Calculated properties

CuPt-type GaAs0.5Sb0.5(11-20) surface, thickness t = 8.3 Å | PBE | electron affinity (EA) 3.7 eV
HfSeS (space group P3m1), 2D sheet, thickness of 4 layers | PBE+D3(BJ) | mean nearest-neighbour (NN) spacing 2.585 angstrom | vertical distance between the top and bottom atoms 21.04 angstrom | avg. interlayer spacing 5.974 angstrom
Ca2AsCl (space group P3m1) | HSE06@PBE | calculated E_g 2.4 eV
monoclinic HfO2 (space group P21/c), (001) surface, 5.3 Å film | HSE06@PBE | VBM depth below vacuum 8.3 eV